Calculated properties

- amorphous phase of InGaZnO4 (3 K/ps quench), In atom (neighbours O at 2.06, 2.11, 2.21, 2.30, 2.33 and 2.34 Å; nearest metal Ga at 3.10 Å; 2.89 Å from the defect) at interstitial H (charge 0; as H on metal; nearest metals Zn at 1.7 Å, Ga at 2.1 Å, Ga at 2.6 Å, In at 2.9 Å and In at 3.3 Å): DFT (r2SCAN) (remark: a learned potential made the glass; the structure isn't a minimum in HSE06; this method's Ga and In couplings were 30 to 70% too small in two measured radicals; the isotropic part lacks core polarization; this form is never the stable one in HSE06) ¹¹⁵In hyperfine tensor average (Axx + Ayy + Azz)/3 -45.1 MHz, ¹¹⁵In hyperfine interaction along the principal axis of weakest coupling -44.3 MHz, middle eigenvalue of the In-115 hyperfine matrix (ordered by magnitude) -44.8 MHz, A_max(¹¹⁵In) (hyperfine principal value of largest magnitude) -46.1 MHz